Simulation summary

[GGA-PBEsol] Y2PoS (R-3m): ρ = 6.94 g/cm³, DOS at the Fermi level = 0.26 per eV per atom